Computed values

aqueous half-reaction [MoOF2(OH)(H2O)2] + H⁺ + e⁻ ⇌ [MoF2(OH)2(H2O)2]; PBE0-D3(BJ)/SMD//B3LYP-D4 with 12 explicit outer waters (remark: the method's mean absolute error on like measurements is 0.19 V); standard half-cell reduction potential versus SHE: -0.29 V
zincblende GaP, Zn interstitial, defects of charge +2 at 1 × 10²⁰ cm⁻³, no scattering by free electrons or holes; HSE06 (partly with r2SCAN force constants) + T-matrix and Boltzmann transport (remark: the same calculation in r2SCAN missed its lab check on dopants that give free carriers; the defect's scattering is probably a little low); mean defect scattering rate of 0.5 THz phonons: 0.011 ns⁻¹; mean defect scattering rate of 1 THz phonons: 0.26 ns⁻¹; mean defect scattering rate of 1.5 THz phonons: 2.8 ns⁻¹; mean defect scattering rate of 2 THz phonons: 30 ns⁻¹; mean defect scattering rate of 3 THz phonons: 78 ns⁻¹
gas-phase dissociative electron attachment e⁻ + ZnH(OiPr) → Zn(OiPr)⁻ + H; PBE0-D3(BJ)//ωB97X-D3(BJ) (remark: not checked against measurements); 0 K thermochemical threshold energy: 1.65 eV
NH2/NH-terminated amorphous Si3N4 (4.3 NH2/nm², 4.3 NH/nm²), CF3C2H4SH adsorbed, supercell area 1.16 nm², p_gas = 10 Pa; transition-state theory on r2SCAN+rVV10 (remark: not checked against measurements; one patch of a glass that a learned potential made; the slab has a lower form); log10(equilibrium coverage) of the molecularly adsorbed species at 250 °C, as a fraction of sites and with reactions neglected: -6.6
monolayer MoS2 capped with amorphous HfO2, Hf atom (bonded to 6 O at 1.98 to 2.28 Å; 2.7 Å from the defect's centre; 2.3 Å into the amorphous HfO2 from the interface) at interstitial H (charge +1; 0.2 Å into the amorphous HfO2 from the interface) in a stack; HSE06 ΔSCF on HSE06+D3(BJ) geometries (remark: atoms' shifts narrowly missed their lab check; one small model of the interface; the frozen core made Hf's shifts 21% too large in test molecules); Hf 4f XPS peak shift toward higher binding energy from the average position inside the amorphous HfO2 before the defect is introduced: 0.41 eV
polar orthorhombic (Pca21) HfO2 with In on 6.25% of the cation sites and Ta on 6.25% of the cation sites, fully relaxed, single Hf28In2Ta2O64 SQS; r2SCAN+rVV10; average Born effective charge of In: 3.66 e; average Born effective charge of Hf: 5.21 e; average Born effective charge of Ta: 6.18 e; average Born effective charge of O: -2.59 e
amorphous In-Zn-O with In:Zn = 1:1, In atom (bonded to 5 O; 3.75 Å from the defect) at an O vacancy (charge +2; the missing O was bonded to 2 In and 2 Zn; nearest metals Zn at 2.1 Å, In at 2.3 Å, In at 2.5 Å, Zn at 3.0 Å and Zn at 3.1 Å); DFT-r2SCAN (remark: not checked against measurements; a learned potential made the glass; without the cell's charged background, about 0.2 eV higher per unit of positive charge; with the core hole its sign may differ); initial-state chemical shift of the In 1s binding energy from its mean in the defect-free film: -0.24 eV; initial-state contribution to the In 1s binding energy shift, referenced to the same atom with no defect present: -0.10 eV
amorphous SiO2 with a methylated surface, used as a model of SiOCH, having 2.8 Si-CH3 and 1.4 OH per square nanometer, reaction MoF6 → MoF5* + F* (opening one of the surface's Si-O bonds), supercell area 1.45 nm², p_gas = 10 Pa; transition-state theory on ωB97M-V//r2SCAN+rVV10 (remark: r2SCAN+rVV10 missed its lab check on sticking probabilities; one patch of a glass that a learned potential made; the slab may have a lower form; with estimated vibrations); log10 of the rate constant from the adsorbed state in s⁻¹ at 250 °C: 2.2
hydroxylated (0001) surface of α-Al2O3 at a bridging OH coverage of 15.3 nm⁻², band of the Al-O stretch of OH bonded to two Al (2 modes per cell) at the reacting site before the step O-H* + O-MoF5* → (O)2MoF4* + HF (earlier: MoF6 binds at O-H and loses F as HF), 1.4 nm² surface cell; r2SCAN+rVV10 (remark: such values missed their lab check in r2SCAN+rVV10; less sure, as it couples to atoms that were held); lowest harmonic frequency in the band: 694 cm-1; ω_harm (highest mode of the band): 706 cm-1; harmonic wavenumber for polarization perpendicular to the surface: 696 cm-1; harmonic frequency ω as probed by a surface-parallel IR field: 702 cm-1
MgO (Fm-3m, No. 225), F–B complex (F_{O}–B_{Mg}), charge +1, Cs symmetry, local vibrational mode: the 3rd highest of 3; PBEsol at r2SCAN's lattice (remark: its lab check passed, but had no case like this); vibrational frequency in the harmonic approximation: 787 cm-1
β-Ga2O3 (C2/m) with Hf on 2.5% of the Ga sites (9.5×10²⁰ cm⁻³), periodic array of neutral dopants, site beside 6 O, at the undoped r2SCAN lattice, no spin-orbit coupling; DFT-r2SCAN (remark: not checked against measurements); electron Fermi energy (E_F − E_c) with the donors replaced by host atoms and their electrons compensated by jellium: 1.046 eV
aqueous reaction [GeCl4(OH)(H2O)]⁻ (OC-6, S = 0) → [GeCl4(OH)]⁻ (TBPY-5, S = 0), reaction balanced with liquid water; ωB97M-V/SMD//B3LYP-D4 with 12 explicit outer waters and a learned potential's vibrations (remark: not checked against measurements; unsure by about 10 kJ/mol); ΔG° at 25 °C: 6.0 kJ mol⁻¹
Au(111) whose terrace holds 7.7 F atoms per nm², etch step *AuF + *F → AuF2(g) (the Au is an adatom, and takes F from the terrace), 1.16 nm² supercell; rev-vdW-DF2//r2SCAN+rVV10 (remark: not checked against measurements; its electronic state is in doubt; the open-shell product is less sure); product desorption energy: 1.71 eV; desorption energy of the gas-phase product from its most stable adsorbed configuration found: 1.79 eV
layered hexagonal Al0.75Sc0.25N doped with 8.33 cat% La, held flat, fully relaxed, single Al32Sc12La4N48 SQS; DFT-PBEsol (remark: not checked against measurements); a lattice parameter: 3.496 Å; cell length c: 4.349 Å
β-Ga2O3 (C2/m), N on O's site, on the O site with 3 Ga neighbours at a mean 1.91 Å, net spin 1 μB at charge +2 and 0 μB at charge +1, in a metastable form at charge +1; DFT-HSE06; generalized coordinate change ΔQ, charge states +2/+1: 4.51 amu^½ Å; maximum atomic displacement between charge states +2 and +1: 0.43 Å
Al(111) whose terrace holds 8.2 H atoms per nm², etch step *AlH + *H → AlH2(g) (the Al is an adatom, and takes H from the terrace), 1.10 nm² supercell; RPBE//r2SCAN+rVV10 (remark: not checked against measurements); ΔE‡: 0.16 eV; reverse activation energy from the adsorbed products: 0.53 eV
amorphous In-Ga-O with In:Ga = 1:5, O atom (bonded to 1 In and 2 Ga; 2.53 Å from the defect) at an O vacancy holding one H (charge +1; as H on metal; the missing O was bonded to 3 Ga; nearest metals Ga at 1.8 Å, Ga at 2.2 Å, Ga at 2.3 Å, Ga at 2.8 Å and Ga at 3.4 Å); DFT-r2SCAN (remark: such values missed their lab check; a learned potential made the glass); ¹⁷O C_Q: 4.48 MHz; asymmetry parameter of the nuclear quadrupole interaction: 0.77
amorphous InGaZnO4 (a-InGaZnO4), O atom (neighbours Ga at 1.89 Å (which has 6 O), In at 2.11 Å (5 O), In at 2.26 Å (4 O); 2.88 Å from the defect) at an O vacancy (charge 0; the missing O was bonded to 2 In and 1 Ga; nearest metals Ga at 1.7 Å, In at 1.9 Å, In at 2.7 Å, In at 3.5 Å and In at 3.6 Å), spectral broadening 1 eV, measured ZnO peak used as the energy calibration standard; r2SCAN with a full core hole (remark: not checked against measurements; a learned potential made the glass); O K-edge σ_abs at peak 1 of 3: 0.44 Mb; σ_abs at O K-edge peak 2 of 3: 1.12 Mb; O K-edge NEXAFS cross section at the 3rd of 3 maxima: 0.78 Mb
CH2OH(a) → CH2(a) + OH(a), TiN(100), N/Ti termination; rev-vdW-DF2; stretched C-O bond length in the TS geometry (bond breaking): 2.24 Å; magnitude of the imaginary frequency at the transition state in the rigid-slab approximation: 295 cm-1; transition-state net Bader charge of the adsorbate: -0.88 e; zero-point energy contribution to the forward activation barrier: -0.12 eV
(Ca, Si)-codoped w-GaN with Ca on 8.33% and Si on 8.33% of cation sites, fully relaxed, single Ga40Ca4Si4N48 SQS; DFT-HSE06 (remark: not checked against measurements); stiffened longitudinal acoustic velocity along c: 7.92 km/s
clean Mo(110) surface versus an a-SiO2 surface with 4.1 OH groups per nm², initial uptake of Mo(CO)6 after the inhibitor C6H6 (100 Pa; a full layer wherever it stays), P_prec = 10 Pa; transition-state theory on r2SCAN+rVV10 (no better than guessing on published processes) (remark: this method missed its lab check on sticking probabilities; first steps on ideal surfaces, not a film's selectivity; one patch of a glass that a learned potential made; the slab has a lower form; this approach missed its lab check on selectivity; uptake on Mo(110) is rough); log10[uptake rate on Mo(110) / uptake rate on SiO2] at 150 °C: 0.8; log10[uptake rate on Mo(110) / uptake rate on SiO2] at 250 °C: 0.4; log10[uptake rate on Mo(110) / uptake rate on SiO2] at 350 °C: 0.1
Cl-modified W(110) (3.5 Cl nm⁻² added to the bare surface), recoil ejection of Cl from the surface, outermost surface Cl, 3-fold coordinated to W, kicked straight out along the normal, lateral cell area 0.85 nm², 0 K; PBEsol on r2SCAN geometries (remark: the same calculation in r2SCAN missed its lab check on differences between elements' cohesive energies); energy required to fully detach neutral Cl without re-optimisation of any atomic positions: 4.64 eV
C (Fd-3m, No. 227), He interstitial, lowest-energy state along the hop path; DFT-HSE06 (remark: the same calculation in r2SCAN missed its lab check); isotropic elastic dipole in charge state 0 (positive for lattice expansion): 12.0 eV
Ru_Co in CoSi(100) (Co/Si-terminated, site depth 3.0 Å); RPBE on rescaled rev-vdW-DF2 geometries (remark: the same calculation in rev-vdW-DF2 missed its lab check on pure metals); segregation energy E_seg with respect to the same type of site at a depth of 4.3 Å (negative if this site is favoured): -0.09 eV
the aqueous oxidation of the Si-Si bond of Si(OH)-Si under the dimer of a nine-atom cage cut from Si(100) and capped with H (a cluster model of silicon) by HO2⁻, 3 further explicit waters, etchant at 1 mol/L, multistep oxidation; ωB97M-V/SMD//B3LYP-D4 (remark: this method missed its lab check); Gibbs free energy of the reactant complex relative to the separated reactants at 25 °C: -18.2 kJ mol⁻¹; ΔG of TS1 for Si-O bond formation at 25 °C with respect to the separate reactants: 10.6 kJ mol⁻¹; relative Gibbs energy of the intermediate adduct (25 °C, separated reactants taken as zero): -6.4 kJ mol⁻¹; Gibbs free energy of TS2 (Si–O formation, Si–Si and O–O cleavage, H transfer) relative to the separated reactants at 25 °C: 12.7 kJ mol⁻¹; product-complex free energy at 25 °C, referenced to the free reactants: -518.3 kJ mol⁻¹
O-covered Pt(111) at a coverage of 5.0 O atoms/nm², starting from the clean surface, 0.80 nm² supercell; r2SCAN+rVV10 (remark: r2SCAN+rVV10's magnetism here may be an artefact); number of back bonds broken in the simulation cell: 0.0
gas-phase dissociative electron attachment e⁻ + GeHMe2Cl → GeHMe2⁻ + Cl; B2GP-PLYP-D3(BJ)//ωB97X-D3(BJ) (remark: not checked against measurements); 0 K thermochemical threshold energy: 3.16 eV
wurtzite ZnO (P63mc, No. 186), Cu at the Zn position, charge +1, spin 1, about C1 symmetry, nucleus: O with 1 Cu at 1.88 Å and 3 Zn at 2.00 to 2.05 Å, 1.88 Å from the atom with the most spin; DFT-HSE06; smallest-magnitude principal value of the ¹⁷O hyperfine tensor: 0.63 MHz; ¹⁷O HFC principal value A_ii (second largest in magnitude): -7.16 MHz; largest-magnitude principal value of the ¹⁷O hyperfine tensor: -45.7 MHz; core spin-polarisation contribution to A_iso(¹⁷O): 15.2 MHz
gas-phase reaction Ti(CH3)2Cp2 → Ti(CH2)Cp2 + CH4; ωB97M(2)//PBE0-D3(BJ) (remark: not checked against measurements); enthalpy change for the reaction at 298 K: 76.2 kJ mol⁻¹
Si adatom on the CuAl2-type Ta2Si(110) surface with mixed Si/Ta termination, bulk-truncated surface, most stable termination; DFT-r2SCAN (remark: not checked against measurements; this ideal face wouldn't be stable in equilibrium); attempt frequency ν_0 (Vineyard) along [001]: 4.8 THz; unstable-mode frequency at the saddle point, [001] hop (magnitude): 3.2 THz
gas-phase reaction WCl5(CO) → WCl5 + CO; CCSD(T)//PBE0-D3(BJ) (remark: spin-orbit coupling is treated only roughly); bond dissociation enthalpy (BDE) at 298 K: 33.6 kJ mol⁻¹
a free-standing (001) film of 3 cation layers cut from polar orthorhombic (Pca21) Hf0.5Zr0.5O2, polar axis c, Hf and Zr in alternate planes, with 1 × (OH⁻ added on the positive face and H⁺ added on the negative face) per 26 Å² cell; r2SCAN+rVV10 (remark: the same calculation in HSE06 missed its lab check; sensitive to the arrangement of H; the k-mesh can miss a band edge); ionisation potential from the bulk valence band maximum at the positively polarised face: 6.96 eV; bulk-referenced IP on the negative side of the polarization: 7.24 eV